Calculations on chalcostibite CuSbS2(1 0 0) (slab thickness = 6.0 Å) with GGA-PBEsol yield an ionization energy of 5.01 eV. In the lab, CuSbS2 (Pnma) shows an ionisation energy of 4.98 eV (XPS). With r²SCAN, we obtain for a neutral Mg-on-Cd antisite in a sheet of MgCdI4 (36-atom cell) an ionization energy of 6.61 eV. Calculations on a sheet of BiSbTe3 in P2/m (2 layers) with HSE06@PBE yield an ionization energy of 4.84 eV. With GGA-PBE, we obtain for ZnSiN2(11-20) in P3m1, #156 (slab thickness = 4.6 Å) an ionization energy of 5.57 eV. With GGA-PBEsol, we obtain for a sheet of MoO3-II in P21/m (3 layers) an ionization energy of 8.45 eV. Experiment gives MoO3 (Pnma) an ionisation energy of 9.5 eV. With DFT-LDA, we obtain for a sheet of Sb2S3 an ionization energy of 5.50 eV. Calculations on Mg5ZnO6(1 0 0) in C2/m, #12 (slab thickness = 6.3 Å) with GGA-PBEsol yield an ionization energy of 5.07 eV. With HSE06@PBE, we obtain for a (110) film of MgO (about 8 Å thick, with Cd for the outermost Mg) an ionization energy of 6.47 eV. Calculations on a 2D form of Ge2Sc2S5 in P-3m1, #164 (2L) with AM05 yield an ionization energy of 5.90 eV. Calculations on InAl2P3(1 0 0) in I-4m2, #119 (slab thickness = 4.0 Å) with HSE06@PBE yield an ionization energy of 6.09 eV. With GGA-PBE, we obtain for the (11-20) surface of MgCd2Te3 in P3m1 (9.3 Å film) an ionization energy of 5.49 eV. Calculations on a (0001)-oriented slab of MgSnO3 (t ≈ 10 Å, outermost Mg atoms replaced with Cd) with GGA-PBE yield an ionization energy of 5.79 eV. Calculations on α-cristobalite-like CO2(0 0 1) (slab thickness = 4.2 Å) with B3LYP yield an ionization energy of 10.58 eV. With PBE+D3, we obtain for a 2D form of ordered InSe0.5S0.5 in R3m, #160 (2L) (remark: doubtful) an ionization energy of 6.04 eV. Calculations on ordered PbS0.5Se0.5(11-20) in R-3m, #166 (slab thickness = 8.6 Å) with HSE06@PBE yield an ionization energy of 5.03 eV. With GGA-PBEsol, we obtain for the (11-20) surface of CdMnSe2 in R3m (8.6 Å film) an ionization energy of 4.88 eV.